Crystal, Space group, System, Method, Hole-to-proton replacement energy [eV]
La4V3O12(PO4), P1, -, "derived from the study of a defect (r2SCAN, against HSE06's band edges), and from the study of self-trapping (r2SCAN, with the carrier's self-interaction removed)", -1.40
CaTa2O6, Pmc21, -, "derived from the study of a defect (r2SCAN, against HSE06's band edges), and from the study of self-trapping (r2SCAN, with the carrier's self-interaction removed)", -1.66
zircon-type HfSiO4, -, -, "derived from the study of a defect (r2SCAN, against HSE06's band edges), and from the study of self-trapping (r2SCAN, with the carrier's self-interaction removed)", -1.46
orthorhombic Al2Mo3O12, -, -, "derived from the study of a defect (r2SCAN, against HSE06's band edges), and from the study of self-trapping (r2SCAN, with the carrier's self-interaction removed)", -1.75
Li2Ga2TiGeO8, P2221, -, "derived from the study of a defect (r2SCAN, against HSE06's band edges), and from the study of self-trapping (r2SCAN, with the carrier's self-interaction removed)", -1.38
rhombohedral Zn2GeO4, -, -, "derived from the study of a defect (r2SCAN, against HSE06's band edges), and from the study of self-trapping (r2SCAN, with the carrier's self-interaction removed)", -1.70
Al2Ge2O7, C2/c, -, "derived from the study of a defect (r2SCAN, against HSE06's band edges), and from the study of self-trapping (r2SCAN, with the carrier's self-interaction removed)", -1.29
Sr3MoO6, R-3, -, "derived from the study of a defect (r2SCAN, against HSE06's band edges), and from the study of self-trapping (r2SCAN, with the carrier's self-interaction removed)", -1.48
LaAuO2, R-3m, -, "derived from the study of a defect (r2SCAN, against HSE06's band edges), and from the study of self-trapping (r2SCAN, with the carrier's self-interaction removed)", -0.40
KLa2AuO4, P-3m1, -, "derived from the study of a defect (r2SCAN, against HSE06's band edges), and from the study of self-trapping (r2SCAN, with the carrier's self-interaction removed)", -0.66
KErSi2O6, C2/c, -, "derived from the study of a defect (r2SCAN, against HSE06's band edges), and from the study of self-trapping (r2SCAN, with the carrier's self-interaction removed)", -1.22
Tm2BeO4, Pnma, -, "derived from the study of a defect (r2SCAN, against HSE06's band edges), and from the study of self-trapping (r2SCAN, with the carrier's self-interaction removed)", -1.43
Ba2Bi2O5, P21/c, H interstitial defect, "derived from the study of a defect (r2SCAN, against HSE06's band edges), and from the study of self-trapping (r2SCAN, with the carrier's self-interaction removed)", -1.06
LiGaZrSn2Ta2O13, C2221, H interstitial defect, "derived from the study of a defect (r2SCAN, against HSE06's band edges), and from the study of self-trapping (r2SCAN, with the carrier's self-interaction removed)", -1.67
TiSi5O12, C2, -, "derived from the study of a defect (r2SCAN, against HSE06's band edges), and from the study of self-trapping (r2SCAN, with the carrier's self-interaction removed)", -1.49
La6MoO12, R-3, -, "derived from the study of a defect (r2SCAN, against HSE06's band edges), and from the study of self-trapping (r2SCAN, with the carrier's self-interaction removed)", -1.39